Calculated properties

According to HSE06, a (010) film of Bi2InSbTe6 (about 10 Å thick (on the ordered crystal's own axes), with V for the outermost Sb) has a work function of 4.34 eV.
At the r²SCAN+SOC level, TaWN(100) surface in P4/nmm, No. 129 (t_film = 7.7 Å) shows a theoretical band gap of 0.00 eV.
At the PBEsol level, the point defect H_O (site 1 of 4) in Zn2Si3O8 in C2/m, No. 12 (1 out of 24) shows a theoretical widest gap near the Fermi level of 2.285 eV and a theoretical gap between filled and empty levels of 0.472 eV.
According to BEEF-vdW, the point defect Vac_Zn^{0} (site 4 of 4) in Hf3CuZn8 in Cm, No. 8 (36-atom supercell) has a density of states within about 0.4 eV of the Fermi level of 0.610 states/eV per atom.
According to PBEsol, Ti3Ni in Cmcm, No. 63 has a density of states within about 0.2 eV of the Fermi level of 1.065 states/eV per atom.
According to PBEsol, BaPtAl2(001) surface in Cmcm, No. 63 (t_film = 7.3 Å) (remark: doubtful) has a density of states within about 0.2 eV of the Fermi level of 0.720 states/eV per atom.
According to HSE06, BaCu2Al(10-10) surface in P6_3/mmc, No. 194 (t_film = 11.1 Å) has a theoretical band gap of 0.00 eV.
At the PBEsol level, the point defect Vac_Sn^{0} (next to 4 S and 2 Se) in TiSnS2Se2 in Cm, No. 8 (36-atom supercell) shows a density of states within about 0.4 eV of the Fermi level of 0.296 states/eV per atom.
According to PBEsol, Rb4Mg2IClBr6 in C2/m, No. 12 has a formation energy of -1.76 eV per atom.
At the HSE06 level, L21 Zr2TiAl(110) surface (t_film = 7.2 Å) shows a net magnetic moment of 0.78 μB per atom.
At the WC level, Fe5Co2Pd2Ni in P4/mmm, No. 123 shows a density of states within about 0.4 eV of the Fermi level of 0.905 states/eV per atom, a spin polarisation near the Fermi level of -61.22 % and a largest spin moment on one atom of 2.842 μB.
At the HISS level, the (010) surface of Cs2AgCuO4 in Amm2 (5.2 Å film) shows a theoretical smallest direct gap of 3.946 eV.